Simulation summary

## Al3CrS6 in R3, no. 146
r²SCAN results
11 component of the elastic stiffness tensor in Voigt notation: 173 GPa
12 component of the elastic stiffness tensor in Voigt notation: 47.8 GPa
13 component of the elastic stiffness tensor in Voigt notation: 35.0 GPa
33 component of the elastic stiffness tensor in Voigt notation: 138 GPa
44 component of the elastic stiffness tensor in Voigt notation: 40.2 GPa
14 component of the elastic stiffness tensor in Voigt notation: 0.4 GPa

## V6MnRh in Amm2, no. 38
r²SCAN results
44 component of the elastic stiffness tensor in Voigt notation: 56.5 GPa
55 component of the elastic stiffness tensor in Voigt notation: 126 GPa
66 component of the elastic stiffness tensor in Voigt notation: 58.7 GPa

## Sr2Rh5Si4 in Fmmm, no. 69
r²SCAN results
44 component of the elastic stiffness tensor in Voigt notation: 62.3 GPa
55 component of the elastic stiffness tensor in Voigt notation: 83.4 GPa
66 component of the elastic stiffness tensor in Voigt notation: 41.3 GPa

## rhombohedral PdAl
r²SCAN results
15 component of the elastic stiffness tensor in Voigt notation: -5.9 GPa

## YSc2IrO8 in Cmmm, no. 65
r²SCAN results
11 component of the elastic stiffness tensor in Voigt notation: 304 GPa
12 component of the elastic stiffness tensor in Voigt notation: 41.2 GPa
13 component of the elastic stiffness tensor in Voigt notation: 132 GPa
22 component of the elastic stiffness tensor in Voigt notation: 346 GPa
23 component of the elastic stiffness tensor in Voigt notation: 88.9 GPa
33 component of the elastic stiffness tensor in Voigt notation: 336 GPa

## Ba2Co3F10 in C2/m
r²SCAN+U results
46 component of the elastic stiffness tensor in Voigt notation: 1.6 GPa

## CuTaPS5 in P-1, no. 2
r²SCAN+rVV10 results
45 component of the elastic stiffness tensor in Voigt notation: 0.5 GPa
46 component of the elastic stiffness tensor in Voigt notation: 1.3 GPa
56 component of the elastic stiffness tensor in Voigt notation: 4.1 GPa

## LaPt4Si12 in Im-3, no. 204
r²SCAN results
11 component of the elastic stiffness tensor in Voigt notation: 192 GPa
12 component of the elastic stiffness tensor in Voigt notation: 117 GPa
44 component of the elastic stiffness tensor in Voigt notation: 9.9 GPa